Computed values

Mn₂Rh₃Pt₃ (Pmmm, orthorhombic) was studied in DFT-r2SCAN, where its Mn 3d orbital occupancy per atom equals 5.5, its centre of gravity of the occupied Mn 3d states with respect to the Fermi energy equals -2.90 eV, its Rh 4d orbital occupancy per atom equals 8.3, its centre of gravity of the occupied Rh 4d states with respect to the Fermi energy equals -2.66 eV, its Pt 5d orbital occupancy per atom equals 8.9 and its centre of gravity of the occupied Pt 5d states with respect to the Fermi energy equals -3.75 eV.